Calculated properties

crystal  space group  case  theory  remark  result  measured
Ta2Ni2GeSi  Pmc2_1  -  DFT (LDA)  doubtful: it includes the strain energy of another functional's geometry  formation energy from the elements -0.63 eV atom⁻¹  -
Sr2AgSb  Fm-3m  -  r2SCANh  -  volume 31.3 Å3/atom  -
YAgGa  C2/m  -  DFT-PBEsol  -  volume 20.4 Å3/atom  -
MoSbF6  P-3  -  DFT-PBEsol  not the ground state; doubtful: the cells may be in different spin or electronic states, so their differences needn't come from the stated change  energy per atom referenced to the R-3 atomic arrangement 23.67 meV/atom  -
Sn6In6P2N  C2/m  -  PET-OMat-S (machine-learned potential)  -  bulk modulus B0 39 GPa  -
C12H12N2Te2  P-1  +2.4% uniaxial strain along [001], other dimensions held  r2SCAN+D3(BJ)  doubtful  orientationally averaged effective hole mass (harmonic average) 1.413 mₑ  -
carbon disulfide (CS2)  Pbcn  at 1 GPa  HSE06+D3  -  calculated Eg (direct) 3.764 eV; orientationally averaged effective hole mass (harmonic average) 1.020 mₑ  -
Sr2PtAuZn12  I4/mmm  -  DFT-PBEsol  -  minimum optical phonon frequency ω_min at the Γ point (imaginary modes negative) -43.33 cm⁻¹  -
Nb2Pt2S7Te  Pm  -  r2SCAN+D3(BJ)  -  avg. NN distance at the Pt site (6 neighbors) 2.466 angstrom  -
TaW3S5Se3  Cm  -2% biaxial strain in the (100) plane  vdW-DF-cx  -  near-Fermi-level density of states (DOS, window half-width ≈ 0.4 eV) 0.287 states/eV per atom  -
Sn8Ge3Pb5  Pm  -  SG4  -  calculated bandgap energy 0.00 eV  -
Ti8NiCd3  P4/mmm  -  DFT (LDA)  doubtful: it includes the strain energy of another functional's geometry  formation energy from the elements -0.14 eV atom⁻¹  -
HfPd6Sn  P4/mmm  -  DFT-r2SCAN  -  near-Fermi-level density of states (DOS, window half-width ≈ 0.2 eV) 0.185 states/eV per atom  -
SrCaAu2Ga2  P-3m1  -  OFR2  -  volume 22.5 Å3/atom  -
L12 TiCo3  Pm-3m  +3% biaxial strain in the (110) plane  PBEsol+DMFT  -  largest persistent d-electron local moment in the paramagnet 0.426 μB; maximum equal-time d-shell moment 1.617 μB; m*/m_band 1.719  -
TiSiC2  R3m  -  DFT-PBEsol  -  shear modulus (VRH average) 64.35 GPa; polycrystalline Young's modulus (Hill) 173.4 GPa; elastic stiffness c11 348.7 GPa; elastic stiffness c12 112.9 GPa; elastic stiffness c13 101.5 GPa  -
Ta3Sn  Pm-3n  -  DFT-HSE06  -  calculated bandgap energy 0.00 eV  band gap = 0 eV (A15, a metal, no gap)
Ni2RhAl5  P2  -  DFT-PBEsol  -  formation energy from the elements -0.49 eV atom⁻¹  -
Ag2Rh5  I4/mmm  -  DFT-PBEsol  -  near-Fermi-level density of states (DOS, window half-width ≈ 0.2 eV) 1.148 states/eV per atom; shear modulus (VRH average) 101.4 GPa; polycrystalline Young's modulus (Hill) 263.2 GPa; elastic stiffness c11 414.2 GPa; elastic stiffness c12 106.0 GPa; elastic stiffness c13 157.2 GPa  -
RuPd3Pt2Si3  Amm2  -  BEEF-vdW  -  volume 14.8 Å3/atom  -
lithium trisilicate (Li2Si3O7)  Pbcm  +1.6% uniaxial strain along [100], other dimensions held  rigid-ion Morse (force field)  -  energy difference ΔE with respect to the unstrained lattice 1.002 meV/atom; longitudinal stress in uniaxial tension (+) or compression (−) 1.604 GPa  -
W3Sn  Pm-3n  -  MACE-MPA-0 (machine-learned potential)  -  polycrystalline longitudinal sound velocity 5.328 km s⁻¹; polycrystalline transverse sound velocity 2.519 km s⁻¹; Debye temperature derived from elastic moduli 330.8 K  -
thiourea (CH4N2S)  Pnma  at 3 GPa  r2SCAN+D3(BJ)  -  maximum distance from N to its first-shell neighbors 1.020 angstrom; volume strain εV -14.22 %  -
decane (C10H22)  P-1  -  BEEF-vdW  -  CBM effective mass 2.55 mₑ  -